First-principles data

When a Fe_Pd center in orthorhombic PdNaKSe2 in No. 36 (1 in every 6 substituted) is calculated with DFT (PBEsol) (remark: doubtful), the calculated largest E_g near the Fermi energy is 0.373 eV.
We ran rev-vdW-DF2 on a neutral Li_i center in rhombohedral AlIn6P6As in No. 160 (calculated in a cell of 42 atoms) and found that its calculated largest E_g near the Fermi energy is 0.350 eV and its calculated electronic gap between occupied and empty levels is 0.000 eV.
When a neutral O_i center in rhombohedral NiMgO3 in No. 148 (calculated in a cell of 40 atoms) is calculated with mBEEF, the calculated largest E_g near the Fermi energy is 1.516 eV and the calculated electronic gap between occupied and empty levels is 1.516 eV.
We ran HSE06 hybrid DFT on a S_O center (1-fold site) in trigonal V2TiBaO8 in No. 164 (1 in every 24 substituted) and found that its calculated largest E_g near the Fermi energy is 2.964 eV and its calculated electronic gap between occupied and empty levels is 2.964 eV.
We ran DD-RSH-CAM on a neutral Ge_i center in monoclinic Ba2GeO2Te2 in No. 11 (calculated in a cell of 28 atoms) (remark: doubtful) and found that its calculated largest E_g near the Fermi energy is 0.729 eV.
When B substituting for Al (site 3 of 3) in In4GaAl3N8 in P3m1 (1 in 9) is calculated with HSE06 hybrid DFT, the calculated largest E_g near the Fermi energy is 1.617 eV and the calculated electronic gap between occupied and empty levels is 1.617 eV.
When an Au_Mg center in orthorhombic MgSeO4 in No. 62 (1 in every 8 substituted) is calculated with DFT (PBEsol) (remark: doubtful), the calculated largest E_g near the Fermi energy is 0.800 eV.
When a neutral I-on-Br antisite in Cs2SnBrI3 in Immm (35-atom cell) is calculated with DFT (PBEsol), the calculated largest E_g near the Fermi energy is 0.773 eV and the calculated electronic gap between occupied and empty levels is 0.773 eV.